DFT results

rev-vdW-DF2 run on α-cristobalite SiO2(101) with 4.9 single silanols per nm², band of the bend of OH bonded to Si (2 modes per cell) at the reacting site before the step Y-O-H* + HfCl4 → Y-O-HfCl3* + HCl (earlier: YCp3 binds at O-H and loses Cp as CpH, then H2O replaces the grafted group's Cp with OH, releasing CpH (twice)), 1.6 nm² cell (remark: such values missed their lab check in r2SCAN+rVV10; one OH had gained or lost an atom beforehand, which the equation doesn't show) finished: intensity-weighted ⟨ν̃_harm⟩ = 987 cm-1